First-principles data

## Al2Be11Si11P24 (space group C2)
LAK results
heat of formation: -0.47 eV atom⁻¹

## CaPoO3 (space group Pnma)
r2SCAN meta-GGA results
average volume per atom: 15.1 Å^3/atom

## W3PbLi2O12 (space group P2/c)
r2SCAN+U results
computed bandgap: 2.22 eV

## LiPr2BN2Te2 (space group C2)
r2SCAN+rVV10 results
heat of formation: -1.33 eV atom⁻¹

## CuLa2LiO2Se2 (space group P4/nmm)
r2SCAN meta-GGA results
average volume per atom: 18.6 Å^3/atom

## Pt5Rh (0001) surface (space group P-3m1)
r2SCAN meta-GGA results
specific surface energy: 1.52 J m-2

## WSn4Ti15O40 (1 0 0) surface (space group P1)
r2SCAN meta-GGA results
specific surface energy: 1.04 J m-2

## Ca2Pt2O7 (space group Fd-3m), (110) surface
r2SCAN meta-GGA results
specific surface energy: 1.48 J m-2

## GaZn2RbSe3S (space group C2/c)
r2SCAN meta-GGA results
bulk modulus B: 40 GPa

## LiAs3O8 (space group P21/c), H_i defect
a hydrogen-like model (on r2SCAN+rVV10's band mass) results
remark: a hydrogen-like estimate
DD-RSH-CAM energy separation between the deepest defect level and the nearer of the VBM and CBM: 0.02 eV
interstitial H donor level below the CBM (DD-RSH-CAM): 0.02 eV

## CrHf15Mg16B64 (space group P6/mmm), non-spin-polarized
r2SCAN meta-GGA results
density: 6.76 g cm⁻³
E_coh: 6.01 eV atom⁻¹
N(EF): 0.123 per eV per atom

## NiSr2F6 (space group Pbca)
r2SCAN+U+rVV10 results
average volume per atom: 13.3 Å^3/atom

## La5Ge3 (0001) surface (space group P63/mcm)
r2SCAN meta-GGA results
work function φ: 2.19 eV

## Ti11Mo5N15 (space group P4mm)
r2SCAN meta-GGA results
heat of formation: -1.48 eV atom⁻¹

## Sn2TlMg2As5 (space group C2221)
r2SCAN+rVV10 results
bulk modulus B: 39 GPa

## Al6HgCaLi2Si6O24 (0001) surface (space group P-3), on: cation
r2SCAN meta-GGA results
adsorption energy of H2O at a cation site: -0.90 eV
adsorption energy of NH3 at a cation site: -1.33 eV
relative energy of adsorption ΔEad(H2O) − ΔEad(NH3) at a surface metal or metalloid ion: 0.43 eV

## Ga4ZnNi4Co3 (space group P-3m1), neutral Va_Co defect, Co-rich
r2SCAN meta-GGA results
defect formation enthalpy ΔHf: -0.07 eV

## Nb6PdAu (space group Pm-3)
r2SCAN meta-GGA results
shear modulus of elasticity: 71 GPa
tensile modulus: 190 GPa

## AlSi3C3N (space group P3m1)
r2SCAN meta-GGA results
heat of formation: -0.60 eV atom⁻¹

## W2TeSe2S (space group P3m1), (0001) surface
r2SCAN+rVV10 results
specific surface energy: 0.21 J m-2

## KHC2O (space group P1)
HSE06 hybrid DFT results
computed bandgap: 0.36 eV

## Ta5ZrC6 (space group C2/m)
r2SCAN meta-GGA results
density: 12.99 g cm⁻³
ΔE vs. competing phases: 1 meV atom⁻¹
E_coh: 8.35 eV atom⁻¹
N(EF): 0.30 per eV per atom

## BiMn3IO24Se7 (space group P1)
HSE06 hybrid DFT results
average volume per atom: 15.9 Å^3/atom

## Bi4PbBa3O12 (space group P1)
PBE0 results
computed bandgap: 1.71 eV